First-principles data

AgCd2AlSe4 (I-42m), (100) surface, 9.0 Å film by DFT (PBEsol) => theoretical E_g^dir 1.325 eV
Se3 Si1 Te3 Y8 (R-3m, no. 166), neutral Se(Te) center, 30-atom cell, from the pure elements by MACE-MPA-0 (machine-learned potential) => formation enthalpy -0.77 eV
Ti1 W7 (P4/mmm, no. 123), Hf(Ti) center, 1 in 4 by r²SCAN+SOC => electronic density of states near the Fermi level (within about 0.4 eV) 0.401 states/eV per atom
In5Ga3P4As4 (R3m), neutral P vacancy (site 1 of 4), 48-atom cell by r²SCAN+D3(BJ) => largest local magnetic moment (spin contribution) 0.089 Bohr magnetons
PdAuAl4, (101) film, about 14 Å thick ({111} on the underlying cubic axes) by DFT (r2SCAN) (remark: doubtful) => electronic density of states near the Fermi level (within about 0.2 eV) 0.413 states/eV per atom
Li2 S2 Si1 Te2 Zn1 (C2, no. 5) by DFT (PBEsol) => density ρ 3.880 g cm⁻³, avg. NN distance r_NN 2.329 Å, unit-cell parameter a 12.94 Å, lattice constant b 5.644 Å, unit cell dimension c 5.418 Å, β (conventional cell) 112.6 °
MgGeP2 (I-42d), Bi substituting for Mg, 1 in 10 by WC (remark: doubtful: the moment doesn't fit the electron count, so bands are partly filled on this k-mesh) => cell spin magnetic moment 0.814 Bohr magnetons, largest local magnetic moment (spin contribution) 0.242 Bohr magnetons
Y3PtAl3Si2 (P-62m), (10-10) surface, 5.9 Å film by HSE12 => electronic density of states near the Fermi level (within about 0.2 eV) 0.235 states/eV per atom
As2 Ba1 Ni1 Ti1, film, in (100) orientation,, about 12 Å thick, with Zr for the outermost Ti by DFT (PBEsol) => electronic density of states near the Fermi level (within about 0.2 eV) 0.406 states/eV per atom, spin polarisation in the vicinity of the Fermi level 22.66 %, largest local magnetic moment (spin contribution) 0.190 Bohr magnetons
Ga2 Te5 (I4/m, no. 87), Rh(Ga) center, 1 in 8 by DFT (r2SCAN) => unit-cell parameter a 8.051 Å, unit cell dimension c 6.990 Å, average distance from the impurity site to the 4 nearest atoms 2.586 Å, change in cell volume per atom -1.138 %
Co1 Mn1 Pt1 V1 (P-1, no. 2) by MACE-MPA-0 (machine-learned potential) => volume 13.0 Å^3/atom
Mn1 O4 Ti1 (Cccm, no. 66), neutral H(i) center, 36-atom cell by r²SCAN+rVV10 => theoretical widest DOS gap near the Fermi level E_F 0.792 eV, theoretical HOMO-LUMO energy gap ΔE_HL 0.000 eV
β-Ti3Au by WC => electronic density of states near the Fermi level (within about 0.4 eV) 1.125 states/eV per atom
Ga1 N1 Sr1(110) surface (P4/nmm, no. 129), 10.7 Å film by DFT (PBEsol) => E_surf 0.51 J/m2
Cd1 F6 Mg1 Rb2(110) surface (Fm-3m, no. 225), 6.0 Å film by DFT (PBEsol) => E_surf 0.78 J/m2
Cu4 Rh1 Zn5(110) surface (P4/mmm, no. 123), 4.2 Å film by DFT (r2SCAN) (remark: doubtful) => electronic density of states near the Fermi level (within about 0.2 eV) 0.422 states/eV per atom
As1 Ge1 Y2 (Cmcm, no. 63) by PET-MAD-S 1.6 (machine-learned potential) => volume 24.1 Å^3/atom
Cl2 Rb1(100) surface (I4/mmm, no. 139), 9.0 Å film by hybrid DFT (HSE06) => ionization potential (IP) 6.71 eV
Ge1 O8 Ti1 Zr2 (C2/m, no. 12), neutral V(O) center (next to 1 Ge and 2 Zr), 36-atom cell by r²SCAN+rVV10 => theoretical widest DOS gap near the Fermi level E_F 2.396 eV, theoretical HOMO-LUMO energy gap ΔE_HL 2.396 eV
Sn2HfF8, Ga substituting for Sn in a sheet, 1 in 8 by hybrid DFT (HSE06) (remark: doubtful) => largest local magnetic moment (spin contribution) 0.229 Bohr magnetons
Sc5RuAl4 (P4/mmm), (110) surface, 9.3 Å film by DFT (r2SCAN) => avg. NN distance r_NN 2.841 Å, geometric slab thickness excluding atomic radii 7.732 Å, shortest nearest-neighbor distance 2.643 Å
Cu2AlBS4 (C2) by DFT (r2SCAN) => theoretical bandgap energy 2.16 eV
Ga1 Pt2 Sb1 Ti2(110) surface (I-42d, no. 122), 10.7 Å film by hybrid DFT (HSE06) => theoretical bandgap energy 0.23 eV
Ga4 Sc1 Zr1 (Imm2, no. 44) by DFT (PBEsol) => bulk modulus B_0 106 GPa
B1 Se4 Y5 (I4/m, no. 87), In(Y) center (next to 2 B and 4 Se), 1 in 15 by HSE12s => electronic density of states near the Fermi level (within about 0.4 eV) 0.329 states/eV per atom
O4 Sr2 Ta1(100) surface (I4/mmm, no. 139), 4.0 Å film by DFT (r2SCAN) => WF 2.62 eV
Cd1 Sn4 Te5(100) surface (I4, no. 79), 9.8 Å film by DFT (LDA) => ionization potential (IP) 4.39 eV
Ca2 N3 Nb1(001) surface (C2/c, no. 15), 7.9 Å film by DFT (LDA) => theoretical E_g^dir 1.854 eV
N2 Nb1 Y1 (P6_3/mmc, no. 194) by DFT (PBEsol) => bulk modulus B_0 253 GPa
Al3 Ga4 N8 Sc1 (Cm, no. 8), Zn(Ga) center (site 4 of 4), 1 in 8 by DFT (r2SCAN) (remark: doubtful) => cell spin magnetic moment 0.125 Bohr magnetons, largest local magnetic moment (spin contribution) 0.042 Bohr magnetons
Cs2RbKCd4P4 (C2/m) by DFT (r2SCAN) => hole effective mass (harmonic mean over directions) 0.136 m0, enthalpy of mixing ΔH_mix from the P-3m1 end members CsKCd2P2 and CsRbCd2P2 2.027 meV atom⁻¹
johachidolite CaAlB3O7, neutral V(Al) center, 48-atom cell, from the pure elements by hybrid DFT (HSE06) (remark: doubtful: it includes the strain energy of another functional's geometry) => formation enthalpy 12.98 eV